Computed values

According to SOGGA, a (100)-oriented surface of Co3Ag2Al (C2/m) (film thickness 4.1 Å) has a work function of 4.21 eV.

At the HSE03 level, the (010) surface of LuWO4 (P2/c) (5.5 Å film) shows a work function of 3.59 eV.

According to HSE06, the (11-20) surface of Sc2CuGa3 (P3m1) (6.3 Å film) has a work function of 4.12 eV.

At the r2SCAN+SOC level, a (100)-oriented surface of Au2Ag (Pnma) (film thickness 5.8 Å) (remark: doubtful: the k-mesh, or the interpolation on it, may be too coarse) shows a work function of 4.68 eV.

At the HSE12s level, a (010) film of W5Ag (about 14 Å thick ({100} on the underlying cubic axes)) shows a work function of 4.29 eV.

At the WC level, the (110) surface of ScZrInGa (P4mm) (8.7 Å film) shows a work function of 3.74 eV.

At the r2SCAN level, a (010)-oriented surface of Sc5MoN6 (C2/m) (film thickness 4.7 Å) (remark: doubtful) shows a work function of 2.34 eV.

According to r2SCAN+rVV10, the (110) surface of Ti4WCo3 (P4/mmm) (6.4 Å film) has a work function of 4.48 eV.